Simulation summary

We ran r²SCAN on Ni2GaAl (P4/mmm) and found that its permittivity at 633 nm (ε1) is 1.3 and its permittivity at 633 nm (ε2) is 7.3. We ran r²SCAN on HfAsH (P-6m2) and found that its energy of formation is -1.0 eV per atom. When Mg₂GaSn (P4/mmm, tetragonal) is calculated with r²SCAN, the mean Bader basin volume (Mg) is 7.3 Å³, the mean Bader basin volume (Ga) is 30.3 Å³ and the mean Bader basin volume (Sn) is 39.2 Å³. When TaMo₁₀ (C2/m, monoclinic) is calculated with r²SCAN, the resistivity times mean free path along worst axis is 9.15 ×10⁻¹⁶ Ω m². When PbFePa₂O₈ (I4̄, tetragonal) is calculated with r²SCAN, the site moments (Pb) is -0.04 μB and the site moments (Fe) is 3.79 μB. We ran r²SCAN on Ca₃MgIr₃ (Cmcm, orthorhombic) and found that its bulk modulus is 75 GPa. We ran r2SCAN+U on LiFe(SeO₃)₂ (I4̄2d, tetragonal) and found that its hole mass (in the ab plane) is 16 m_e and its hole mass (along c) is 15 m_e. We ran r2SCAN+rVV10 on C16H19NO3S (P1) and found that its mean electron mass is 12.00 electron masses. We ran r²SCAN on NiRh3 (I4/mmm) and found that its absorption of a small sphere in water (400 to 700 nm) is 7.3 μm²/μm³ and its absorption of a small sphere in water (700 to 1350 nm) is 1.7 μm²/μm³. We ran r²SCAN on Pd8As2P (C2/m) and found that its calculated band gap is 0.0 eV. When MnPt₃Al₂ (Imma, orthorhombic) is calculated with r²SCAN, the energy of formation is -1.0 eV per atom. When Ag₂InSn (P4/mmm, tetragonal) is calculated with r²SCAN, the unscreened plasma energy of free electrons is 8.53 eV, the least unscreened plasma energy over polarisations is 7.97 eV, the lowest plasmon is 11.62 eV, the plasmonic quality −ε1/ε2 at 633 nm is 1.5, the sunlight absorbed by an opaque piece is 19 % and the daylight through a 10 nm film is 25 %. We ran r²SCAN on Ga₃Ge (P6₃/mmc, hexagonal) and found that its colour CIELAB (L*) is 97, its colour CIELAB (a*) is 0.00, its colour CIELAB (b*) is 0.00 and its colour CIELAB (C*) is 0.00. We ran r2SCAN+U on TmCoO₃ (Pnma, orthorhombic) and found that its field gradient Vzz (Co) is -1.81 ×10²¹ V/m², its field gradient's asymmetry (Co) is 1, its quadrupole coupling size (Co) is 18.3 MHz and its highest NQR line (Co) is 3.51 MHz. We ran HSE on Ag₃MnCl₇ (Cm, monoclinic) and found that its calculated band gap is 0.0 eV. When the 99Ru Mössbauer spectrum of Mg2RuAl3 (P63/mmc) is calculated with r²SCAN, the isomer shift against Ru metal (Ru) is -0.30 mm/s, the quadrupole coupling (Ru) is -0.11 mm/s, the field gradient Vzz (Ru) is -1.42 ×10²¹ V/m² and the field gradient's asymmetry (Ru) is 0.00. We ran r²SCAN on Hf2Zr2C3 (C2/m) and found that its states at the Fermi level per eV per atom of its element (Hf 5d) is 0.38, its states at the Fermi level per eV per atom of its element (Zr 4d) is 0.55 and its states at the Fermi level per eV per atom of its element (C 2p) is 0.095. When Sr₂Pd₅Sn₃ (Ibam, orthorhombic) is calculated with r²SCAN, the nearest neighbours (Pd–Sn) is 2.63 Å and the nearest neighbours (Sr–Pd) is 3.19 Å. We ran r²SCAN on Ca₃Au₄Zn₂Sn₂ (P3̄m1, trigonal) and found that its volume is 23 Å³ per atom. We ran r²SCAN on Ag₆Zn₁₂Al (R3̄, rhombohedral) and found that its interband ε2 (0.5 eV) is 101, its interband ε2 (0.75 eV) is 101, its interband ε2 (1 eV) is 71, its interband ε2 (1.25 eV) is 61, its interband ε2 (1.5 eV) is 53 and its interband ε2 (2 eV) is 30. When CePa4O10 (I4/mmm) is calculated with r²SCAN, the resistivity times mean free path along worst axis is 128 ×10⁻¹⁶ Ω m². When the 193Ir Mössbauer spectrum of Y₅IrAg₄ (P4/mmm, tetragonal) is calculated with r²SCAN, the isomer shift against Ir metal (Ir) is 1.65 mm/s. We ran HSE on CaMnO₂ (P2₁/m, monoclinic) and found that its sizes of the largest moments within atomic spheres (Mn) is 4.28 μB. We ran r²SCAN on Na₂Pd₆P (Fm3̄m, cubic) and found that its states at the Fermi level per eV per atom of its element (Pd 4d) is 0.18 and its states at the Fermi level per eV per atom of its element (P 3p) is 0.38. We ran r²SCAN on AlVO₄ (P1̄, triclinic) and found that its electron mass (at 33° from the normal to the bc plane) is 20 m_e. We ran r2SCAN+rVV10 on RhBi₄Te (C2/c, monoclinic) and found that its nearest neighbours (Rh–Bi) is 2.78 Å and its nearest neighbours (Bi–Te) is 3.23 Å. When Y6CoRh (Pmn21) is calculated with r²SCAN, the site moments (Rh) is 0.04 μB. We ran r²SCAN on Sc₈Cu₂In (C2/m, monoclinic) and found that its plasma frequency is 1.46 eV, its rms Fermi velocity is 1.74 ×10⁵ m/s, its resistivity times mean free path is 42.9 ×10⁻¹⁶ Ω m², its lowest plasma frequency is 1.29 eV, its highest plasma frequency is 1.57 eV and its resistivity times mean free path along best axis is 38.5 ×10⁻¹⁶ Ω m². We ran r2SCAN+U on TaV2O6 (P1) and found that its nearest neighbours (V–O) is 1.72 Å and its nearest neighbours (Ta–O) is 1.84 Å. When Au₆GaSi (P1̄, triclinic) is calculated with r²SCAN, the interband ε2 (0.5 eV) is 106, the interband ε2 (0.75 eV) is 77, the interband ε2 (1 eV) is 59, the interband ε2 (1.25 eV) is 43, the interband ε2 (1.5 eV) is 32 and the interband ε2 (2 eV) is 19. We ran r²SCAN on CoPd2 (I4/mmm) and found that its absorption of a small sphere in water (400 to 700 nm) is 15 μm²/μm³ and its absorption of a small sphere in water (700 to 1350 nm) is 3.6 μm²/μm³. We ran r²SCAN on SrPb(CN2)Cl2 (Cm) and found that its energy of formation is -1.2 eV per atom.